- Ca2GeSi2 (#12): r2SCAN elastic constant (C11) 77.7 GPa, elastic constant (C12) 39.0 GPa, elastic constant (C13) 31.5 GPa, elastic constant (C22) 82.6 GPa, elastic constant (C23) 35.7 GPa, elastic constant (C33) 108 GPa
- C4H8CuF2N2O2 (P21/c): r2SCAN+rVV10 elastic constant (C11) 32.0 GPa, elastic constant (C12) 13.7 GPa, elastic constant (C13) 7.8 GPa, elastic constant (C22) 37.9 GPa, elastic constant (C23) 19.3 GPa, elastic constant (C33) 29.7 GPa
- C12H18Mn3N4O18 (P-1): r2SCAN+U+rVV10 elastic constant (C11) 39.5 GPa, elastic constant (C12) 26.4 GPa, elastic constant (C13) 30.7 GPa, elastic constant (C22) 62.4 GPa, elastic constant (C23) 30.6 GPa, elastic constant (C33) 97.2 GPa
- C20H30N10P2PtS2 (#2): r2SCAN+rVV10 elastic constant (C24) 1.1 GPa, elastic constant (C25) -2.8 GPa, elastic constant (C26) -0.1 GPa, elastic constant (C34) 2.5 GPa, elastic constant (C35) -0.5 GPa, elastic constant (C36) 1.0 GPa
- V2O5 (Cc): r2SCAN elastic constant (C46) -6.5 GPa
- Ag2PSe5 (#1): r2SCAN+rVV10 elastic constant (C44) 13.6 GPa, elastic constant (C55) 8.2 GPa, elastic constant (C66) 15.4 GPa, elastic constant (C14) -1.6 GPa, elastic constant (C15) -1.8 GPa, elastic constant (C16) -6.2 GPa
- Ag2PdGeSe4 (#82): r2SCAN+rVV10 (remark: elastically unstable) elastic constant (C16) -5.4 GPa
- Ca6Te5Se (#12): r2SCAN+rVV10 elastic constant (C46) 9.6 GPa
- Zr2AgAl (#123): r2SCAN elastic constant (C11) 127 GPa, elastic constant (C12) 99.5 GPa, elastic constant (C13) 94.3 GPa, elastic constant (C33) 154 GPa, elastic constant (C44) 76.5 GPa, elastic constant (C66) 43.5 GPa
- C2H6K3O8P (#2): r2SCAN+rVV10 elastic constant (C24) 2.5 GPa, elastic constant (C25) 0.2 GPa, elastic constant (C26) -1.7 GPa, elastic constant (C34) 6.1 GPa, elastic constant (C35) 5.9 GPa, elastic constant (C36) 0.4 GPa
- MnVSbO6 (#60): r2SCAN+U elastic constant (C44) 77.3 GPa, elastic constant (C55) 96.1 GPa, elastic constant (C66) 54.8 GPa
- Co3Ni (#187): r2SCAN elastic constant (C11) 392 GPa, elastic constant (C12) 172 GPa, elastic constant (C13) 124 GPa, elastic constant (C33) 411 GPa, elastic constant (C44) 93.5 GPa
- TiV4W (#216): r2SCAN elastic constant (C11) 265 GPa, elastic constant (C12) 171 GPa, elastic constant (C44) 27.7 GPa
- Sc3GaS2 (Immm): r2SCAN elastic constant (C11) 161 GPa, elastic constant (C12) 27.9 GPa, elastic constant (C13) 82.5 GPa, elastic constant (C22) 208 GPa, elastic constant (C23) 31.1 GPa, elastic constant (C33) 169 GPa
- Pr12Re5C15 (P-62m): r2SCAN elastic constant (C11) 231 GPa, elastic constant (C12) 80.1 GPa, elastic constant (C13) 49.9 GPa, elastic constant (C33) 234 GPa, elastic constant (C44) 41.0 GPa
- TaNb6Al (#65): r2SCAN elastic constant (C11) 227 GPa, elastic constant (C12) 144 GPa, elastic constant (C13) 137 GPa, elastic constant (C22) 238 GPa, elastic constant (C23) 132 GPa, elastic constant (C33) 248 GPa
- Ba2YCoO5 (P21/c): r2SCAN+U elastic constant (C11) 146 GPa, elastic constant (C12) 48.6 GPa, elastic constant (C13) 69.5 GPa, elastic constant (C22) 171 GPa, elastic constant (C23) 65.2 GPa, elastic constant (C33) 144 GPa
- CsDy2Ag3Te5 (#63): r2SCAN+rVV10 elastic constant (C44) 20.6 GPa, elastic constant (C55) 18.7 GPa, elastic constant (C66) 18.3 GPa
- Ba2Co(AsO4)2 (P-1): r2SCAN+U elastic constant (C11) 106 GPa, elastic constant (C12) 40.2 GPa, elastic constant (C13) 32.8 GPa, elastic constant (C22) 87.9 GPa, elastic constant (C23) 44.7 GPa, elastic constant (C33) 128 GPa
- SrPtCuGa5 (#44): r2SCAN elastic constant (C44) 39.3 GPa, elastic constant (C55) 32.0 GPa, elastic constant (C66) 49.6 GPa
- BaSn4(PO4)6 (#148): r2SCAN elastic constant (C15) 1.0 GPa
- Y4P2Se (R-3m): r2SCAN+rVV10 elastic constant (C11) 140 GPa, elastic constant (C12) 35.7 GPa, elastic constant (C13) 42.1 GPa, elastic constant (C33) 128 GPa, elastic constant (C44) 36.7 GPa, elastic constant (C14) 15.1 GPa
- silver dithionate (#14): r2SCAN elastic constant (C44) 7.2 GPa, elastic constant (C55) 5.5 GPa, elastic constant (C66) 4.4 GPa, elastic constant (C15) 2.1 GPa, elastic constant (C25) 3.6 GPa, elastic constant (C35) -1.0 GPa
- FeCo10B3 (Fm-3m): r2SCAN elastic constant (C11) 297 GPa, elastic constant (C12) 187 GPa, elastic constant (C44) 113 GPa
- Ba8Mn8O23 (Amm2): r2SCAN+U elastic constant (C44) 58.2 GPa, elastic constant (C55) 23.4 GPa, elastic constant (C66) 23.3 GPa
- Co2Ru2Ir5 (#2): r2SCAN elastic constant (C44) 172 GPa, elastic constant (C55) 174 GPa, elastic constant (C66) 195 GPa, elastic constant (C14) -2.4 GPa, elastic constant (C15) -52.8 GPa, elastic constant (C16) -0.3 GPa
- MnPdO6 (#1): r2SCAN+rVV10 elastic constant (C24) -10.6 GPa, elastic constant (C25) -11.6 GPa, elastic constant (C26) -19.0 GPa, elastic constant (C34) 0.1 GPa, elastic constant (C35) -33.3 GPa, elastic constant (C36) -4.7 GPa
- CsAuF4 (Immm): r2SCAN elastic constant (C11) 28.0 GPa, elastic constant (C12) 7.7 GPa, elastic constant (C13) 14.0 GPa, elastic constant (C22) 40.0 GPa, elastic constant (C23) 24.6 GPa, elastic constant (C33) 58.0 GPa
- CaLaCuAu (#216): r2SCAN elastic constant (C11) 89.0 GPa, elastic constant (C12) 45.5 GPa, elastic constant (C44) 24.5 GPa
- Nb3Mo2Pd (P4/mmm): r2SCAN elastic constant (C11) 347 GPa, elastic constant (C12) 160 GPa, elastic constant (C13) 139 GPa, elastic constant (C33) 322 GPa, elastic constant (C44) 41.7 GPa, elastic constant (C66) 44.0 GPa
- HoMn2O5 (#55): r2SCAN+U elastic constant (C11) 211 GPa, elastic constant (C12) 114 GPa, elastic constant (C13) 124 GPa, elastic constant (C22) 375 GPa, elastic constant (C23) 123 GPa, elastic constant (C33) 377 GPa
- Hf2Nb2C3 (#12): r2SCAN elastic constant (C11) 379 GPa, elastic constant (C12) 119 GPa, elastic constant (C13) 144 GPa, elastic constant (C22) 431 GPa, elastic constant (C23) 103 GPa, elastic constant (C33) 426 GPa